DFT results

Formula	System	Method	Remark	¹⁴N Fermi contact hyperfine constant [MHz]	Axial part b of the ¹⁴N hyperfine interaction (A∥ = a_iso + 2b) [MHz]	C_Q(¹⁴N) [MHz]	η_Q	∫(ρ↑ − ρ↓) dV over the atom's Voronoi cell [electrons]	s contribution to the site's PAW-sphere spin magnetisation [electrons]
w-AlN	Ge–H complex (Ge_{Al}–H_{i}), charge +1, spin 1/2, about Cs symmetry, nucleus: N with 4 Al at 1.88 to 1.90 Å, 2.29 Å from the atom with the most spin, mean of 2 alike	DFT-HSE06	this charge is never the stable one	9.05	3.55	0.11	0.53	0.063	0.004